Computed values

the reaction Ru(C2H5)* → Ru(C2H4)* + H* on Ru(10-15) was studied in optB88-vdW//rev-vdW-DF2 (remark: this method puts whole depositions too far uphill), where its reaction energy with each species adsorbed separately equals -0.39 eV.